adsorbate-free Pt(111), surface Pt atom (bonded to 9 Pt, and to O of the adsorbate; level with the adsorbate-free surface's top heavy atom) beside intact adsorbed acetylacetone (enol), areal coverage of 0.94 per square nanometer by r2SCAN+rVV10 -> Pt-Pt bond length (min) 2.72 Å, length of the longest platinum–platinum bond 2.97 Å, d(Pt–O_ads) 2.09 Å